First-principles data

With PBE0@PBE, we obtain for the AlNaSSe(11-20) surface [R3m, No. 160] (12.6 Å film) a conduction band minimum below the vacuum level of 2.20 eV.